{"compound": "(001) tetragonal barium tungstate surface", "system": "6.5 Å thin film", "method": "rSCAN", "ionization potential [eV]": 7.2}
{"compound": "WGeSi", "space_group": "I4mm", "system": "(100) surface, 6.6 Å film", "method": "PBE", "density of states within about 0.2 eV of the Fermi level [states/eV per atom]": 0.762}